The (001) surface of cerussite (lead carbonate) (12.8 Å film) was studied in GGA-PBE, where its conduction band minimum below the vacuum level equals 2.65 eV.

A nanosheet of SnSSe [C2/m, No. 12] (2 layers) was studied in r²SCAN, where its conduction band minimum below the vacuum level equals 5.26 eV.

Within PBE0@PBE, silicon dioxide(110) [I4̄, No. 82] (18.8 Å film) is found to have a conduction band minimum below the vacuum level of 3.50 eV. In the lab, SiO2 (phase not stated) shows an electron affinity of 0.9 eV.

KInTe₂(101) [I4/mcm, No. 140] (8.5 Å film) was studied in HSE06@PBE, where its conduction band minimum below the vacuum level equals 3.18 eV.

Within HSE, a sheet of SnGe5S3Se3 (remark: doubtful: the k-points may have missed a band edge, or a crossing of bands) is found to have a conduction band minimum below the vacuum level of 3.04 eV.

Within r²SCAN, zinc germanium arsenide(112̄0) [R3m, No. 160] (8.0 Å film) is found to have a conduction band minimum below the vacuum level of 4.70 eV. In the lab, ZnGeAs2 (chalcopyrite, I-42d) shows an electron affinity of 4.2 eV.

Within vdW-DF-cx, the (010) surface of ZrTiO4 [P2/c] (11.0 Å film) is found to have a conduction band minimum below the vacuum level of 3.12 eV.

A nanosheet of platinum(IV) sulfide [P3̄m1, No. 164] (3 layers) was studied in GGA-PBEsol, where its conduction band minimum below the vacuum level equals 4.70 eV.

Within HSE, a nanosheet of MoSeTe [P3m1, No. 156] (2 layers) (remark: doubtful) is found to have a conduction band minimum below the vacuum level of 4.68 eV.

Within PBE+D3, ordered Mg₀.₅Zn₀.₅O(112̄0) [P3m1, No. 156] (8.2 Å film) is found to have a conduction band minimum below the vacuum level of 3.55 eV.

The (001) surface of KO4Br [I41/a] (9.8 Å film) was studied in GGA-PBEsol, where its conduction band minimum below the vacuum level equals 4.42 eV.

Within GGA-PBEsol, a nanosheet of germanium phosphide is found to have a conduction band minimum below the vacuum level of 4.14 eV.

The (100) surface of SnSi3 [P2/m] (17.1 Å film, hydrogen-capped) was studied in HSE06@PBE, where its conduction band minimum below the vacuum level equals 3.69 eV.

Within GGA-PBE, CdHgSSe(112̄0) [P3m1, No. 156] (6.5 Å film) is found to have a conduction band minimum below the vacuum level of 4.34 eV.

The (100) surface of In2TeS [Pmn21] (8.5 Å film) was studied in GGA-PBE, where its conduction band minimum below the vacuum level equals 4.14 eV.

ordered Hf₀.₅Ti₀.₅O₂(001) [C2/m, No. 12] (14.5 Å film) was studied in PBE+U, where its conduction band minimum below the vacuum level equals 3.36 eV.

Within r²SCAN, the (010) surface of monoclinic ZrO2 [P21/c] (10.5 Å film) is found to have a conduction band minimum below the vacuum level of 1.24 eV. In the lab, ZrO2 (phase not stated) shows an electron affinity of 2.07 eV.

A sheet of PbSb2Te4 was studied in HSE, where its conduction band minimum below the vacuum level equals 4.30 eV.

Within HSE06@PBE, B2 cesium chloride(110) (17.2 Å film) is found to have a conduction band minimum below the vacuum level of 0.75 eV.

Within PBE+D3(BJ), a nanosheet of WSSe [Pm, No. 6] (2 layers) (remark: doubtful) is found to have a conduction band minimum below the vacuum level of 3.72 eV.

In₄GaAs₂Sb₃(010) [Cm, No. 8] (8.9 Å film) was studied in GGA-PBEsol, where its conduction band minimum below the vacuum level equals 3.87 eV.

Within HSE06@PBE, the (11-20) surface of alpha-GeTe [R3m] (4.2 Å film) is found to have a conduction band minimum below the vacuum level of 3.74 eV. Experimentally, GeTe (R3m) has an electron affinity of 4.2 eV (2e+20 carriers per cm³, from Al-Al2O3-GeTe junction, tunnelling).

Within PBE0@PBE, rock-salt strontium sulphide(110) [Fm3̄m, No. 225] (12.9 Å film) is found to have a conduction band minimum below the vacuum level of 1.39 eV.

The (010) surface of Ga2AlAs3 [Imm2] (18.3 Å film) was studied in BLYP+D3(BJ), where its conduction band minimum below the vacuum level equals 3.73 eV.

actinium nitride(101̄0) [P6₃mc, No. 186] (11.0 Å film) was studied in GGA-PBEsol, where its conduction band minimum below the vacuum level equals 1.96 eV.

Within LDA+U, a nanosheet of vanadyl arsenate [P1̄, No. 2] (2 layers) is found to have a conduction band minimum below the vacuum level of 7.02 eV.

Within GGA-PBE, GeSi₅(010) [Imm2, No. 44] (5.8 Å film, hydrogen-capped) is found to have a conduction band minimum below the vacuum level of 3.26 eV.

A nanosheet of zirconium triselenide [P2₁/m, No. 11] (1 layer) was studied in optB88-vdW, where its conduction band minimum below the vacuum level equals 5.11 eV.

Within DFT-LDA, a nanosheet of scandium(III) chloride [R3̄, No. 148] (2 layers) is found to have a conduction band minimum below the vacuum level of 4.55 eV.

A nanosheet of boron nitride [P6̄m2, No. 187] (3 layers) was studied in DFT-LDA, where its conduction band minimum below the vacuum level equals 1.76 eV. In experiments on BN (cubic, F-43m), the electron affinity is -0.3 eV.

ordered Sn₀.₅Si₀.₅O₂(010) [Cmmm, No. 65] (6.4 Å film) was studied in GGA-PBEsol, where its conduction band minimum below the vacuum level equals 5.93 eV.

orthorhombic magnesium germanium nitride(100) [Pna2₁, No. 33] (8.2 Å film) was studied in GGA-PBE, where its conduction band minimum below the vacuum level equals 3.46 eV.